First-principles data

## the gas-phase dissociative electron attachment e⁻ + SnCl(OH)2 → SnCl(OH) + OH⁻
ωB97M-V//ωB97X-D3(BJ) results
remark: not checked against measurements
0 K thermochemical threshold energy: 0.04 eV

## gas-phase ion-pair formation e⁻ + MoCl2(NCMe)2 → MoCl2(NCMe)⁻ + MeCN⁺ + e⁻, NCMe: acetonitrile
B2GP-PLYP-D3(BJ)//ωB97X-D3(BJ) results
remark: not checked against measurements; a ground state's spin is unsure
0 K thermochemical threshold energy: 11.08 eV

## gas-phase dissociative ionization e⁻ + AlMe3(C2H4) → AlMe2(C2H4)⁺ + CH3 + 2 e⁻
ωB97M-V//ωB97X-D3(BJ) results
remark: not checked against measurements
0 K thermochemical threshold energy: 8.92 eV

## the gas-phase dissociative electron attachment e⁻ + Ir(C5Me5)(C2H4) → Ir(C5Me5)⁻ + C2H4
r²SCAN-D4//ωB97X-D3(BJ) results
remark: not checked against measurements
0 K thermochemical threshold energy: 2.08 eV

## gas-phase ion-pair formation e⁻ + MoO(OMe)2 → MoO(OMe)⁻ + OCH3⁺ (rearranged) + e⁻
PBE0-D3(BJ)//ωB97X-D3(BJ) results
remark: not checked against measurements; a ground state's spin is unsure
0 K thermochemical threshold energy: 10.14 eV

## gas-phase dissociative ionization e⁻ + AlMeCl → AlCl⁺ + CH3 + 2 e⁻
CCSD(T)//ωB97X-D3(BJ) results
remark: not checked against measurements
0 K thermochemical threshold energy: 10.66 eV

## electron-impact ion-pair formation from gas-phase HSO2 giving S(O)H⁺ and O⁻
B2GP-PLYP-D3(BJ)//ωB97X-D3(BJ) results
remark: not checked against measurements
0 K thermochemical threshold energy: 12.35 eV

## gas-phase EI fragmentation pathway NiCl2(AsH3) + e⁻ → [NiCl2]⁺ + AsH3 + 2e⁻
r²SCAN-D4//ωB97X-D3(BJ) results
remark: not checked against measurements; a ground state's spin is unsure
0 K thermochemical threshold energy: 12.02 eV

## the gas-phase dissociative ionization e⁻ + In(SH)2 → In(SH)⁺ + SH + 2 e⁻
CCSD(T)//ωB97X-D3(BJ) results
remark: not checked against measurements
0 K thermochemical threshold energy: 9.90 eV

## gas-phase ion-pair formation e⁻ + Hf(NMe2)(OH) → Hf(OH)⁺ + NMe2⁻ + e⁻
ωB97M-V//ωB97X-D3(BJ) results
remark: not checked against measurements; spin-contaminated
0 K thermochemical threshold energy: 9.80 eV

## ZnCl(NH3)⁺ + Cl + 2e⁻ channel in electron ionization of gaseous ZnCl2(NH3)
r²SCAN-D4//ωB97X-D3(BJ) results
remark: not checked against measurements
0 K thermochemical threshold energy: 10.82 eV

## electron-impact ion-pair formation from gas-phase GeH2Cl2 giving GeHCl2⁺ and H⁻
CCSD(T)//ωB97X-D3(BJ) results
remark: not checked against measurements
0 K thermochemical threshold energy: 10.90 eV

## gas-phase dissociative ionization e⁻ + TiCpH2 → TiH2⁺ (rearranged) + Cp + 2 e⁻
PBE0-D3(BJ)//ωB97X-D3(BJ) results
remark: not checked against measurements
0 K thermochemical threshold energy: 10.89 eV

## dissociative electron attachment to gas-phase HC3N producing NCC⁻ and CH, parent molecule: cyanoacetylene
PBE0-D3(BJ)//ωB97X-D3(BJ) results
remark: not checked against measurements
0 K thermochemical threshold energy: 6.35 eV

## loss of O⁻ from WOBr4 on gas-phase electron attachment to leave neutral WBr4
PBE0-D3(BJ)//ωB97X-D3(BJ) results
remark: not checked against measurements
0 K thermochemical threshold energy: 4.38 eV

## electron-impact ion-pair formation from gas-phase MoO(NH2) giving Mo(NH2)⁺ and O⁻
ωB97M-V//ωB97X-D3(BJ) results
remark: not checked against measurements
0 K thermochemical threshold energy: 11.70 eV

## electron-impact ion-pair formation from gas-phase RuOF2 giving RuOF⁺ and F⁻
PBE0-D3(BJ)//ωB97X-D3(BJ) results
remark: not checked against measurements
0 K thermochemical threshold energy: 10.13 eV

## gas-phase dissociative electron attachment e⁻ + MoCl4(NCMe)2 → MoCl4(NCMe)⁻ + MeCN, NCMe: acetonitrile
r²SCAN-D4//ωB97X-D3(BJ) results
remark: not checked against measurements
0 K thermochemical threshold energy: -1.68 eV

## gas-phase dissociative ionization e⁻ + CuH(vtms) → CuH⁺ + SiMe3(vinyl) + 2 e⁻, vtms: vinyltrimethylsilane
r²SCAN-D4//ωB97X-D3(BJ) results
remark: not checked against measurements
0 K thermochemical threshold energy: 10.99 eV

## gas-phase dissociative electron attachment e⁻ + Zn(NEt2)2 → Zn(NEt2)⁻ + NEt2
r²SCAN-D4//ωB97X-D3(BJ) results
remark: not checked against measurements
0 K thermochemical threshold energy: 1.67 eV

## dissociative electron attachment to gas-phase SnF4(PH3) producing SnF4⁻ and PH3
r²SCAN-D4//ωB97X-D3(BJ) results
remark: not checked against measurements
0 K thermochemical threshold energy: -1.92 eV

## gas-phase dissociative ionization e⁻ + BCl2(dmp) → BCl(dmp)⁺ + Cl + 2 e⁻, dmp: 3-dimethylaminopropyl
ωB97M-V//ωB97X-D3(BJ) results
remark: not checked against measurements
0 K thermochemical threshold energy: 9.65 eV

## electron-impact ion-pair formation from gas-phase SbF3 giving SbF2⁺ and F⁻
PBE0-D3(BJ)//ωB97X-D3(BJ) results
remark: not checked against measurements
0 K thermochemical threshold energy: 10.30 eV

## the gas-phase dissociative ionization e⁻ + Pd(allyl)H → Pd(allyl) + H⁺ + 2 e⁻
ωB97M-V//ωB97X-D3(BJ) results
remark: not checked against measurements; unsure, as CCSD(T) disagrees
0 K thermochemical threshold energy: 16.13 eV